Computed values

MgAu$_2$(SO$_4$)$_4$ in Fdd2
functional: hybrid DFT (HSE06)
calculated band gap: 3.72 eV

La11YIn20O48 in F222
functional: hybrid DFT (HSE06)
calculated band gap: 3.67 eV